Computed values

r2SCAN+U run on Fr2CuCr4O14·2H2O (P-1) finished: mean Cu spin moment together with the spin it induces in its surroundings = 1 Bohr magnetons
r2SCAN+U run on monoclinic ZnNiAlO4 (C2/c) finished: mean Ni spin moment together with the spin it induces in its surroundings = 1 Bohr magnetons
r²SCAN run on orthorhombic Ba2FeSe3 (Pnma) finished: mean Fe spin moment together with the spin it induces in its surroundings = 3.93 Bohr magnetons
r²SCAN run on monoclinic RhTi2Te4 (C2/m) finished: mean Ti spin moment together with the spin it induces in its surroundings = 0.85 Bohr magnetons
r²SCAN run on tetragonal HfVGa (I4/mmm) (remark: With all its spins parallel, the crystal lies 44 meV per spin above this order in r2SCAN, which is far less than in the model. So its spins don't follow the model, and none of these values can be relied on) finished: mean V spin moment together with the spin it induces in its surroundings = 1.5 Bohr magnetons
r²SCAN run on AgZn3(CO3)4 (C2) finished: mean Ag spin moment together with the spin it induces in its surroundings = 1 Bohr magnetons
r2SCAN+rVV10 run on tetragonal GdOBr (P4/nmm) finished: mean Gd spin moment together with the spin it induces in its surroundings = 7 Bohr magnetons
r²SCAN run on hexagonal Hf6MnTe2 (P-62m) finished: mean Mn spin moment together with the spin it induces in its surroundings = 2.16 Bohr magnetons
r2SCAN+rVV10 run on RbLiTcBr6 (P-31c) finished: mean Tc spin moment together with the spin it induces in its surroundings = 3 Bohr magnetons
r²SCAN run on Sr2ZrNbO6 (P4/mmm) finished: mean Nb spin moment together with the spin it induces in its surroundings = 0.56 Bohr magnetons
r2SCAN+U run on trigonal La3Al2MoO9 (P-3m1) finished: mean Mo spin moment together with the spin it induces in its surroundings = 3 Bohr magnetons
r2SCAN+U+rVV10 run on orthorhombic Tl2VIBr5 (Imm2) finished: mean V spin moment together with the spin it induces in its surroundings = 1 Bohr magnetons
r²SCAN run on orthorhombic Y3Ti2Al9 (Immm) finished: mean Ti spin moment together with the spin it induces in its surroundings = 1.07 Bohr magnetons
r2SCAN+U run on rutile NiF2 (P42/mnm) finished: mean Ni spin moment together with the spin it induces in its surroundings = 2 Bohr magnetons
r2SCAN+U+rVV10 run on monoclinic NiF4 (C2/m) finished: mean Ni spin moment together with the spin it induces in its surroundings = 2 Bohr magnetons
r2SCAN+U run on orthorhombic Cs2MnV2O6Br2 (Cmm2) finished: mean Mn spin moment together with the spin it induces in its surroundings = 5 Bohr magnetons
r2SCAN+rVV10 run on hexagonal GdYH2Br4 (P-6m2) finished: mean Gd spin moment together with the spin it induces in its surroundings = 7 Bohr magnetons
r2SCAN+rVV10 run on monoclinic CuS2O5 (C2/c) finished: mean Cu spin moment together with the spin it induces in its surroundings = 1 Bohr magnetons
r²SCAN run on Ac2CuAlO6 (P4/mmm) finished: mean Cu spin moment together with the spin it induces in its surroundings = 1.19 Bohr magnetons
r2SCAN+rVV10 run on monoclinic C9H4FeN2O4 (P21/c) finished: mean Fe spin moment together with the spin it induces in its surroundings = 4 Bohr magnetons
r2SCAN+U run on α-FeSO4 (Cmcm) finished: mean Fe spin moment together with the spin it induces in its surroundings = 4 Bohr magnetons
r2SCAN+U run on monoclinic Y2CuB4O10 (P21/c) finished: mean Cu spin moment together with the spin it induces in its surroundings = 1 Bohr magnetons
r2SCAN+U+rVV10 run on monoclinic PbCu(SO4)(OH)2 (P21/m) finished: mean Cu spin moment together with the spin it induces in its surroundings = 1 Bohr magnetons
r²SCAN run on cubic HfMoCo4 (F-43m) finished: mean Co spin moment together with the spin it induces in its surroundings = 1.86 Bohr magnetons